Calculated properties

Mo2MnMgO8 (P2, monoclinic), +1% equibiaxial strain in (010)
functional: PBEsol
remark: doubtful
me*: 1.25 m_0

CdZnNaKSbAs (P3m1, trigonal)
functional: r²SCAN
me*: 0.06 m_0

NbBiSr2O6 (C2/m, monoclinic)
functional: r²SCAN
me*: 0.49 m_0

hexagonal NiSrO3 (P6_3/mmc, hexagonal), +0.8% equibiaxial strain in (11-20)
functional: r2SCAN+SOC
remark: doubtful
me*: 1.40 m_0

Bi4As2Se3 (P-3m1, trigonal)
functional: GAM
me*: 0.11 m_0

TiBaO3 (P2_1/m, monoclinic)
functional: r²SCAN
remark: doubtful
me*: 2.51 m_0
measured: TiBaO3 (phase not stated): electron mass 10 m_e (smallest effective mass, slightly oxygen-deficient)

MoBiN3 (Ama2, orthorhombic), +2% [100] uniaxial strain
functional: vdW-DF3-opt2
me*: 0.37 m_0

double perovskite La2MgGeO6, -3% biaxial strain in (0001), no Poisson relaxation
functional: HSE06
me*: 0.83 m_0

C3H3N7S3 (P-1, triclinic)
functional: LDA
remark: doubtful
me*: 1.34 m_0

Ca3SnF2 (Cmcm), at 0.5 GPa
functional: PBEsol
remark: doubtful
me*: 0.46 m_0

RbTe (P-62m, hexagonal), 1 GPa
functional: r²SCAN
me*: 0.26 m_0

Ta2LiNaS4 (P-3m1, trigonal)
functional: PBEsol
me*: 0.50 m_0

Mg6Te5Se (C2/m, monoclinic), -1.2% [010] uniaxial strain
functional: HSE06
remark: doubtful
me*: 0.23 m_0

MgZn4Se4Te (R3m), on the lattice of CdZn4Se4Te
functional: r²SCAN
me*: 0.13 m_0

RbBaP (F-43m)
functional: WC
me*: 0.25 m_0

TaRb3SeTe3 (Cmc2_1, orthorhombic), ordered, space group Cm, 40% unlike pairs
functional: r²SCAN
me*: 0.96 m_0

C4H6O2S2 (P-1, triclinic)
functional: r2SCAN+D4
remark: doubtful
me*: 3.98 m_0

ScBr2I (C2/m, monoclinic), -1.2% equibiaxial strain in (001)
functional: r2SCAN+D3(BJ)
me*: 1.19 m_0

BiCs4PO5 (Cm, monoclinic)
functional: AM05
me*: 0.95 m_0

GaAl5P4As2 (Cm)
functional: LDA
remark: doubtful
me*: 0.22 m_0

AlGaTe3 (Pmm2)
functional: PBEsol
remark: doubtful: the gap is so narrow that the bands may be inverted
me*: 0.23 m_0

C3H6N8 (P-1, triclinic)
functional: r²SCAN
remark: doubtful
me*: 4.11 m_0

Ga2AuAgO4 (C2, monoclinic)
functional: rev-vdW-DF2
me*: 0.46 m_0

C3H9ClPb (P21/m), at 4 GPa
functional: r2SCAN+D3(BJ)
me*: 0.72 m_0